Formula, Space group, System, Functional, Remark, Result
"3-hexyne adsorbed on Si(100)-(2×1), with one OH and one H on each dimer, and every OH on the same side of the row", -, molecularly adsorbed at 0.85 per nm², rev-vdW-DF2//r²SCAN+rVV10, "not checked against measurements; at best metastable, as a reacted form is lower in r2SCAN+rVV10", adsorption energy (negative if bound) -0.60 eV
bare platinum(111), -, "butylphosphonic acid adsorbed, simulation cell cross-section 1.07 nm²", optB88-vdW//r²SCAN+rVV10, not checked against measurements; its electronic state is in doubt, energy change on adsorption of the intact molecule (negative if bound) -1.41 eV
Nb at the Σ19 (116)[1-10] symmetric tilt grain boundary in bcc Mo, -, one solute atom per 0.61 nm², DFT (r2SCAN), not checked against measurements, "segregation energy to the free surface, referenced to a substitutional solute in bulk Mo, most favourable site on either fracture surface (negative favours segregation) -0.12 eV"
"freestanding Hf₀.₅Zr₀.₅O₂ membrane with (001) faces and 6 cation layers, derived from the polar oIII polymorph (Pca2_1)", -, "polar axis c, Hf and Zr in alternate planes, in-plane lattice relaxed, with areas as cut, with 1 × (OH⁻ added on the positive face and H⁺ added on the negative face) per 26 Å² cell", HSE06 on r²SCAN+rVV10 geometries, not checked against measurements; sensitive to the arrangement of H, vacuum level difference between the polar faces (positive minus negative) 0.25 eV
vapor-phase Ru(OH)₄ splitting into neutral Ru(OH)₃ and OH fragments, -, -, CCSD(T)//ωB97X-D3(BJ), not checked against measurements, bond dissociation energy D_0 2.93 eV
freestanding (-111)-oriented monoclinic ZrO₂ (P21/c) thin film with a thickness of 5 cation layers, -, each surface carrying 1 added HCl per 44 Å², r²SCAN+rVV10, not checked against measurements, "mean bond length in cation plane 1 from each surface, averaged over both sides 2.157 Å; mean bond length in cation plane 2 from each surface, averaged over both sides 2.144 Å; mean bond length in cation plane 3 from each surface, averaged over both sides 2.143 Å"
"vacancy-compensated Sc-doped Pca2₁ ZrO₂, Sc on 6.25% of cation sites and vacancies on 1.56% of O sites", -, "biaxially strained (-3%) (001) film, single Zr₃₀Sc₂O₆₃ SQS, coherent polarization reversal by exchange of the polar and nonpolar spacer layers", r²SCAN+rVV10, -, saddle-point volume per cation site 32.50 Å3; computed band gap (at the transition state) 4.11 eV
gaseous AuI2⁺, -, "triplet, cation of: gold diiodide", PBE0-D3(BJ)//ωB97X-D3(BJ), "the singlet is spin-contaminated, so the true gap is probably about twice this; a ground state's spin is unsure", singlet energy relative to the triplet (without ZPE) 0.05 eV
O vacancy at the 180° domain boundary on the (100) plane in polar Pca2₁ Hf₀.₅Zr₀.₅O₂, -, "DW with tetragonal motif retained and polar layers lined up, [001] layered cation order, net defect charge +2 e, frac. coords (0.25, 0.75, 0.25) in the nonpolar parent, O site (CN 3), 51 Å² of DW per defect", LDA on r²SCAN+rVV10 geometries, "not checked against measurements; the defect changes its form as the wall passes; a layer can be half reversed, so the wall's places are only nominal; the periodic cell distorts the wall's potential step; the wall slides freely from some places; the fixed cell favours places midway through a step; uncorrected for its images' field, which can attract the wall", defect–domain-wall binding energy (positive = attractive) 0.774 eV
beta-trisilicon tetranitride, P6₃/m, "Ag in an interstitial position, net magnetization 0 μB (q = -1), 1 μB (q = -2)", hybrid DFT (HSE06), "one charge is never the lowest (negative U); such barriers missed their lab check, and real ones can be far lower", "classical electron trapping barrier from configuration-coordinate potential energy curves, defect charge -1 before capture 0.58 eV"
amorphous oxide with a metal composition of In:Ga:Zn = 10:1:1, -, "O atom (neighbours Ga at 1.83 Å (which has 3 O), In at 2.16 Å (5 O), In at 2.29 Å (5 O); 2.95 Å from the defect) at an O vacancy (charge +1; the missing O was bonded to 3 In and 1 Ga; nearest metals Ga at 1.9 Å, In at 2.3 Å, In at 2.5 Å, In at 2.8 Å and In at 3.5 Å)", DFT (r2SCAN), not checked against measurements; a learned potential made the glass; this form is never the stable one in HSE06, A_iso(¹⁷O) -40.3 MHz; ¹⁷O hyperfine coupling Axx (smallest-magnitude principal value) -28.0 MHz; intermediate-magnitude ¹⁷O A-tensor principal component -28.1 MHz; ¹⁷O HFC tensor principal value of greatest magnitude -64.9 MHz
"aqueous SiH₂(OH)-SnH₃ + F⁻ reaction (Si–Sn cleavage, SiGeSn cluster model)", -, "1 M etchant, +3 explicit H2O, direct reaction, no adduct formed", DLPNO-CCSD(T)/CBS//B3LYP-D4 plus ωB97M-V/SMD solvation, this method missed its lab check; the change with temperature is unreliable; a lower path may exist, base-10 logarithm of the per-bond Eyring rate in s⁻¹ at 80 °C and an etchant concentration of 1 mol L⁻¹ 3.1
gaseous WOCl4(PMe3), -, name: tetrachlorooxo(trimethylphosphine)tungsten, ωB97X-D3(BJ), -, zero point energy (ZPE) 3.412 eV
clean anatase TiO₂(101), -, "Cl atom (in ClMoO2; bonded to Mo, and to Ti of the surface) of the adsorbed product of the step MoO2Cl2 → MoO2Cl* + Cl*, adsorbed at a surface density of 0.86 × 10¹⁴ per cm²", PBEsol ΔSCF on r²SCAN+rVV10 geometries, "its lab check passed, but had no case like this; the product may have lower forms", "Cl 2p3/2 core-level binding energy (CLBE, from the surface's pre-adsorption vacuum level, aligned to one measured peak) 205.10 eV"
the bcc Mo(110) / about 7 Å of melt-quenched MoO2 / fcc Cu(111) junction, -, "mean of 3 small samples, listed from the bottom up, matched at 11:14 surface cells, strained by up to 1.7%, each crystal's close-packed rows turned from the last one's by 4°", r²SCAN + Landauer transport, this method missed its lab check on sharp joins of pure metals; a learned potential made the glass; the film has reacted with the leads, resistance-area product 7.75 fΩ m²
gas-phase reaction Si(OCH3)3(CH2CH2CH3) + SiH3OH → Si(OCH3)2(OSiH3)(CH2CH2CH3) + CH3OH, -, "second reactant: a molecular model of a lone silanol, in its smallest model; surface modeled: silica", PW6B95-D3(BJ)//ωB97X-D3(BJ), not checked against measurements, ΔHr(T = 298 K) -21.6 kJ mol⁻¹
OH-terminated amorphous Al₂O₃ (7.2 OH nm⁻²), -, "tetrakis(dimethylamido)hafnium adsorbed on a full inhibitor layer of butylphosphonic acid (bound by BuPO3H2 + OH* → PC4H10O3* + H2O; 5.4 per nm²), less one molecule per cell,, simulation cell cross-section 1.11 nm²", transition-state theory on rev-vdW-DF2//r²SCAN+rVV10, not checked against measurements; one patch of a glass that a learned potential made; the reference layer relaxed to a lower form; the slab has a lower form; with estimated vibrations, Arrhenius parameter Ea of molecular desorption at 250 °C 0.67 eV; log10 of the rate constant for non-dissociative desorption in s⁻¹ at 150 °C 11.0; log10 of the rate constant for non-dissociative desorption in s⁻¹ at 250 °C 12.6
Si substituting for Ni at the (101) twin boundary in MnP-type NiSi, -, 1.98 solute atoms per nm², r²SCAN + Landauer transport, this method missed its lab check on pure metals' clean boundaries; a lower structure may exist; may not be converged, excess specific resistance relative to the clean boundary -0.32 fΩ m²; resistance-area product 1.36 fΩ m²; R̄ 45.9 %; specific Landauer conductance (per unit area) 0.3380 ×10¹⁵ S/m²
wurtzite aluminium nitride, -, "Ta in an interstitial position, chemical potentials referenced to the elemental phases", hybrid DFT (HSE06), a lower state may be missing; an unsure finite-size correction; a hybrid suits this metal reservoir poorly; not checked against measurements, "E_f(q = +5, EF = E_VBM) -1.93 eV"
sinoite (disilicon dinitride oxide), -, Ag in an interstitial position, hybrid DFT (HSE06), a lower state may be missing; the carriers may be the host's own; less sure for a partly filled d or f shell; the host's gap may be too narrow; this method missed its lab check, transition level (+/-) above Ev 4.98 eV; transition level (+/-) below Ec 1.61 eV
gas-phase dissociative electron attachment e⁻ + Rh(allyl)(CO)3 → Rh(CO)3 + allyl⁻, -, -, ωB97M-V//ωB97X-D3(BJ), not checked against measurements, thermochemical threshold Eth(0 K) 1.82 eV
amorphous oxide with a metal composition of In:Ga:Zn = 1:1:4, -, "H atom (of a hydroxyl; nearest O at 0.969 and 2.36 Å; its O has Zn at 1.99 Å (which has 4 O), Zn at 2.03 Å (5 O)) at interstitial H (charge -1; as a hydroxyl; nearest metals Zn at 2.4 Å, Zn at 2.4 Å, Ga at 3.1 Å, In at 3.4 Å and Ga at 3.4 Å)", LAK on r²SCAN geometries, "such values missed their lab check, which had only other elements; a learned potential made the glass; metals trap two of the electrons, and in HSE06 such forms are almost never as stable as charge +1", ²H C_Q 0.294 MHz; EFG asymmetry parameter η 0.07
electron-induced loss of a singly charged bromine cation from gas-phase HfClBr₂ leaving neutral HfClBr and 2 free electrons, -, -, B2GP-PLYP-D3(BJ)//ωB97X-D3(BJ), not checked against measurements, thermochemical threshold Eth(0 K) 16.23 eV
CF₃C(O)₂CHC(O)CF(O)O(ads) → CF₃C(O)₂CHC(O)CFO(ads) + O(ads) on the Cu(111) surface, -, -, harmonic transition-state theory on r²SCAN+rVV10//rev-vdW-DF2, the same calculation in rev-vdW-DF2 missed its lab check on barriers, "log10 of the rate constant of the forward reaction in s⁻¹ at 200 °C 10.3; log10 of the rate constant of the forward reaction in s⁻¹ at 300 °C 10.7; log10 of the rate constant of the forward reaction in s⁻¹ at 400 °C 11.1; lg(k_rev/s⁻¹) at 300 °C, site-normalised, unit coverages 6.0"
"vacancy-compensated Ba-doped Pca2₁ ZrO₂, Ba on 3.12% of cation sites and vacancies on 1.56% of O sites", -, "(111)-oriented film, ε = 0% (biaxial), one Zr₃₁BaO₆₃ special quasirandom structure, monodomain, x1 along the long cell axis, x3 along P referenced to fluorite", DFT (r2SCAN), not checked against measurements, "d33,eff of a clamped film along the film normal -3.17 pm/V"
δ-AuSn, -, -, r²SCAN + spin-orbit coupling, not checked against measurements, electron-phonon coupling strength λ 0.546; λtr along the a axis 0.549; λtr along the c axis 0.626; logarithmically averaged phonon energy ħω_log 6.82 meV
Ru(0001) with one hcp-bound O atom per four top-layer Ru atoms (2×2 periodicity), -, "Si atom (bonded to 2 N and 2 C) of intact adsorbed SiMe2(NMe2)2, adsorbed at a surface density of 0.99 × 10¹⁴ per cm²", r²SCAN ΔSCF on r²SCAN+rVV10 geometries, "its lab check passed, but had no case like this; the hole is probably overscreened in this small cell", "Si 2p3/2 binding energy (referenced to the Fermi level, calibrated to one measured line) 101.06 eV"
quartz (silicon(IV) oxide), P3₂21, "Se-for-O substitution, net spin moment: 2 μB for charge +2, 1 μB for charge +1, metastable defect configuration for charge +2", DFT (r2SCAN), "the carrier changes its orbital on the way; one vibration describes it poorly; from an extrapolated curve; such barriers missed their lab check, and real ones can be far lower", "Marcus-theory energy barrier to hole capture, initial charge +1 0.39 eV"
low-density non-crystalline InGaZnO₄ (mass density 4.75 g/cm³), -, "O atom (of a hydroxyl; neighbours Zn at 2.07 Å (which has 5 O), In at 2.09 Å (4 O); H at 0.968 Å; 0.97 Å from the defect) at an O vacancy holding two H (charge +2; as one H on metal and a hydroxyl; the missing O was bonded to 2 In, 1 Ga and 1 Zn; nearest metals Zn at 2.0 Å, Ga at 2.1 Å, In at 2.6 Å, In at 2.7 Å and Ga at 3.3 Å)", r²SCAN ΔSCF, "a learned potential made the glass; without the cell's charged background, about 0.2 eV higher per unit of positive charge", O 1s XPS binding energy shift vs. the mean over O atoms in the defect-free film 1.90 eV
monoclinic Al7 N8 Sc1, Cm, "Re-for-Sc substitution, chemically ordered alloy", DFT (r2SCAN), this charge state isn't settled, "r_min(Re–N), charge state q = -1 2.06 Å; off-center distance of the Re dopant, charge state -1 0.27 Å"
amorphous SiO₂ capacitor with W(110) electrodes and 1.8 excess O atoms per nm², -, O atom (bonded to 2 Si at 1.60 to 1.61 Å with an angle of 146°; 5.0 Å into the amorphous SiO2 from the electrode's outer plane) in a stack, PBEsol ΔSCF on r²SCAN geometries, "atoms' shifts narrowly missed their lab check; one small model of the interface; the stack has a lower, rebuilt form; the shift's zero is unsure by a few tenths of an eV", O 1s core-level shift with respect to the mean binding energy in a-SiO₂ 3–5.5 Å from the metal 0.27 eV; initial-state O 1s core-level BE shift (zero at the mean line 3–5.5 Å from the metal in amorphous SiO₂) 0.01 eV; core-hole screening contribution to the O 1s shift with respect to the average line in the amorphous SiO₂ between 3 and 5.5 Å from the metal 0.26 eV
gas-phase ion-pair dissociation e⁻ + CH₃CHF → CH₃CF⁺ + H⁻ + e⁻, -, parent molecule: 1-fluoroethyl radical, CCSD(T)//ωB97X-D3(BJ), not checked against measurements, thermochemical threshold Eth(0 K) 12.02 eV